DFT results

Formula & Symmetry & Theory & Result \\
\hline
kyanite (Al2SiO5) & - & r2SCAN & mean net atomic charge of Al from Bader analysis 2.60 e; mean net atomic charge of Si from Bader analysis 3.33 e; mean net atomic charge of O from Bader analysis -1.71 e \\
rhombohedral Zr3VF15 (zirconium vanadium fluoride) & R-3c & r2SCAN+U & onset of opposite-spin states below the top of the valence band 2.94 eV; opposite-spin CBM relative to the overall CBM 1.11 eV \\